Formula; Functional; Remark; Refractive index at 1550 nm
amorphous Ge20Te74Se6; r2SCAN with HSE06's shift; a learned potential made the glass; 4.124
a-Se0.5Si0.31Te0.19; r2SCAN with HSE06's shift; a learned potential made the glass; 2.311